With TM, we obtain for N replacing O (N_O) (5-fold site) in BaMgNa2O8P2 (space group P-3) (1 in every 24 substituted) (remark: doubtful: it includes the strain energy of another functional's geometry) a substitution energy of 5.37 eV.

With DFT-HSE06, we obtain for Ga replacing B (Ga_B) in B2Ca3IrNi6 (space group C2/m) (1 in every 6 substituted) (remark: doubtful: it includes the strain energy of another functional's geometry) a substitution energy of 1.16 eV.

Calculations on P replacing As (P_As) (site 1 of 2) in As3Cd2SbSn2 (space group C2) (1 in every 12 substituted) with GAM (remark: doubtful: it includes the strain energy of another functional's geometry) yield a substitution energy of 0.14 eV.

Calculations on Ga substituting for Cd (site 3 of 6) in Cd6ZnSTe6 (space group P1) (1 in 12) with r²SCAN+D3(BJ) (remark: doubtful: it includes the strain energy of another functional's geometry) yield a substitution energy of 1.19 eV.

Calculations on Mn replacing Hf (Mn_Hf) in Cu2Hf (space group I4/mmm) (1 in every 9 substituted) with DFT-PBEsol yield a substitution energy of 1.04 eV.

With DFT-HSE06, we obtain for Rb replacing Cs (Rb_Cs) in CdCsLiTe2 (space group I-4m2) (1 in every 9 substituted) a substitution energy of 0.18 eV.

With DFT-r2SCAN, we obtain for La replacing Y (La_Y) in Al4IrPt3Y2 (space group P-4m2) (1 in every 8 substituted) a substitution energy of 0.17 eV.

Calculations on Te replacing P (Te_P) (site 2 of 2) in AsGa4NP2 (space group Cm) (1 in every 8 substituted) with TM (remark: doubtful: it includes the strain energy of another functional's geometry) yield a substitution energy of 0.97 eV.

Calculations on Zr replacing Ta (Zr_Ta) (3-fold site) in C3MoNbTa2 (space group R3m) (1 in every 8 substituted) with DFT-HSE06 yield a substitution energy of -0.28 eV.

Calculations on Pb replacing Si (Pb_Si) (site 1 of 2) in Ge2SiSn (space group P-4m2) (1 in every 8 substituted) with rVV10 (remark: doubtful: it includes the strain energy of another functional's geometry) yield a substitution energy of 0.56 eV.

With DFT-r2SCAN, we obtain for Co substituting for Rh in ScRhTe (space group F-43m) (1 in 8) a substitution energy of 1.33 eV.

Calculations on Al substituting for As (3-fold site) in alpha-As2Te3 (space group C2/m) (1 in 12) with MACE-MPA-0+D3(BJ) (machine-learned potential) yield a substitution energy of -0.52 eV.